Calculated properties

Task: estimate the r2SCAN+rVV10 result for C12F12 [P63/m].
Answer: net magnetic moment 0.00 μB per atom

Q: What does r2SCAN meta-GGA give for Li3LaP2 [P-3m1]?
A: The net magnetic moment is 0.00 μB per atom.